{"compound": "bixbyite indium(III) oxide", "space_group": "Ia-3", "system": "germanium–fluorine defect pair (Ge_In–F_i), charge +1, spin 1/2, on the In site with 6 O at a mean 2.18 Å, about C1 symmetry, nucleus: In with 6 O at 2.12 to 2.28 Å, 3.55 Å from the atom with the most spin", "method": "PBEsol on HSE06 geometries", "remark": "a lower, rearranged state exists; the isotropic part lacks core polarization", "¹¹⁵In isotropic hyperfine constant [MHz]": -18.7, "axial component of the ¹¹⁵In hyperfine tensor, (A∥ − a_iso)/2 [MHz]": -0.72}